ωB97M-V//ωB97X-D3(BJ) predicts that gas-phase fragmentation of the ZrBr4⁻ anion to ZrBr3⁻ and atomic bromine (remark: not checked against measurements; a ground state's spin is unsure) has a dissociation energy at 0 K of 4.44 eV. r2SCAN+rVV10 gives the etch step *La + *OH + HBr(g) → *La-Br + H2O(g) (HBr turning OH into H2O) on hydroxylated hexagonal La2O3(0001), with 10.0 OH per nm² (1.20 nm² cell) (remark: not checked against measurements; a better way to the gas may need less; a higher saddle may lie on the way; a lower path may exist; the saddle covers only a later part of the step; the saddle may be that of another motion; the surface has many forms, and lower ones may exist; the surface is metastable, as it has a lower form) an overall barrier (largest rise from any state to a later one, desorption included) of 0.96 eV. r2SCAN ΔSCF on r2SCAN+rVV10 geometries gives a C atom (in a molecule with no bond to the surface; bonded to O and 2 C; one of 2 alike) of intact adsorbed acetylacetone (enol) on hydroxylated α-Al2O3(0001), with 15.3 bridging OH per nm² (coverage 0.73 per nm²) (remark: not checked against measurements) an initial-state part of the C 1s shift (relative to C bonded to O and 2 C in gaseous Hacac, 1.25, 1.43 and 1.50 Å from its heavy neighbours) of 0.11 eV. RPBE gives the F-decorated 52.2° Σ75 (3 -4 0)/(2 -11 10) asymmetric GB of CsCl-structured RuAl (lowest arrangement found, 3.0 solute atoms per nm²) (remark: not checked against measurements; the solute changed the boundary's structure) a segregation energy from its most stable site in bulk RuAl (negative if bound) (mean per solute atom) of -3.72 eV. ωB97X-D3(BJ) gives gaseous Co(allyl)(CO)2 (name: (allyl)dicarbonylcobalt) a shortest Co-C distance (center to ligand) of 1.759 Å, a longest Co-C distance (center to ligand) of 2.032 Å, a C-Co-C angle of 100 degrees and a C-Co-allyl angle of 130 degrees. r2SCAN+rVV10 gives Si(111):Cl with one Cl on every top-layer Si atom, plus 6.9 adsorbed Cl per nm² (simulation cell with a 1.15 nm² cross-section parallel to the surface) (remark: a rebuilt layer, which a real surface needn't reach) a mean Bader charge before the modification (lifted surface Si bonded to 1 Cl of the added atoms) of 0.38 e, a mean Bader charge after the modification (lifted surface Si bonded to 1 Cl of the added atoms) of 1.57 e, a mean length of the intact back bonds to Si before the modification (lifted surface Si bonded to 1 Cl of the added atoms) of 2.349 Å and a mean length of the intact back bonds to Si after the modification (lifted surface Si bonded to 1 Cl of the added atoms) of 2.407 Å. RPBE ΔSCF on r2SCAN+rVV10 geometries predicts that a surface Mo atom (bonded to 2 O and 10 Mo, and to C of the adsorbate; 1.1 Å below the adsorbate-free surface's top heavy atom) beside intact adsorbed HfCp2Me2 on Mo(110), with half a layer of O in threefold hollows (2×1) (coverage 0.89 per nm²) (remark: its lab check passed, but had no case like this; at best metastable, as a reacted form is lower) has a core-level Mo 3d5/2 binding energy (from the Fermi level, calibrated to one measured line) of 228.30 eV and a core-level Mo 3d5/2 binding-energy shift (relative to the substrate's own line) of 0.40 eV. r2SCAN+rVV10 gives one Ir atom on free-standing pristine monolayer 1H-WSe2, at 6% biaxial tension (landing site, 81 atoms in the sheet supercell) a highest filled level relative to the vacuum (on the atom's side) of -5.27 eV and a lowest empty level relative to the vacuum (on the atom's side) of -4.84 eV. scalar-relativistic LDA gives an isolated neutral I–Os atom pair (ΔE = E_pair − ΣE_atom, lowest electronic state identified) (remark: not checked against measurements) an interaction energy (0.4 Å apart) of 8592.3 eV, an interaction energy (0.45 Å apart) of 5962.4 eV, an interaction energy (0.5 Å apart) of 4283.4 eV, an interaction energy (0.6 Å apart) of 2370.9 eV, an interaction energy (0.7 Å apart) of 1363.4 eV and an interaction energy (0.8 Å apart) of 807.2 eV. scalar-relativistic r2SCAN gives an isolated neutral Ba–W atom pair (ΔE = E_pair − ΣE_atom, lowest electronic state identified) (remark: not checked against measurements) an interaction energy (0.9 Å apart) of 498.7 eV, an interaction energy (1 Å apart) of 316.1 eV and an interaction energy (1.1 Å apart) of 203.1 eV. DFT (r2SCAN) predicts that a Ga atom (neighbours O at 1.86, 1.87, 1.88 and 1.92 Å; nearest metal Ga at 3.01 Å; 2.22 Å from the defect) at an O vacancy (charge +1; the missing O was bonded to 1 In and 3 Ga; nearest metals Ga at 1.9 Å, Ga at 2.2 Å, Ga at 2.3 Å, In at 2.5 Å and Ga at 3.4 Å) in amorphous In-Ga-O with In:Ga = 1:5 (remark: a learned potential made the glass; this form is never the stable one in HSE06) has a net s spin on the atom (in its PAW sphere) of 0.010 electrons, a net p spin on the atom (in its PAW sphere) of 0.009 electrons and a net d spin on the atom (in its PAW sphere) of 0.005 electrons. rev-vdW-DF2 gives the band of the Si-O stretch of OH bonded to Si (mixed with the motion of the slab's own bonds; one mode per cell) at the reacting site after the step O-Hf(C5H5)(NMe2)2* → O-HfH(C5H5)(NMe2)* + MeN=CH2 (earlier: HfCp(NMe2)3 binds at O-H and loses NMe2 as HNMe2) on α-cristobalite SiO2(101) surface with 4.9 single silanol groups per nm² (cell covering 1.6 square nanometres) (remark: such values missed their lab check in r2SCAN+rVV10; the product may have lower forms) a harmonic wavenumber of 882 cm-1. r2SCAN-D4//ωB97X-D3(BJ) gives the removal of one hydrogen atom from an isolated BHF2 molecule to leave BF2 (remark: not checked against measurements) a bond dissociation energy at 0 K of 4.39 eV. DFT (PBEsol) predicts that monoclinic (P21/c) HfO2 with Ti on 6.25% of the cation sites (clamped to the polar phase's (001) plane at +2% biaxial strain, in its own lowest orientation, one quasi-random Hf30Ti2O64 cell) (remark: not checked against measurements) has a shortest edge of the pseudocubic cell of 5.097 Å, a middle edge of the pseudocubic cell of 5.098 Å and a longest edge of the pseudocubic cell of 5.323 Å. hybrid DFT (HSE06) predicts that Bi on Mg's site in MgO in Fm-3m (remark: a charge may not be stable) has an emission width at 300 K (electron capture at charge +2) of 0.80 eV. r2SCAN+rVV10 gives wurtzite GaN alloyed with Zn and Hf at 16.7% and 16.7% of the cation sites, respectively ((0001) film, 0% biaxial strain, one Ga32Zn8Hf8N48 SQS) an effective coordination number of N of 3.9 and a mean bond length of N of 1.979 Å.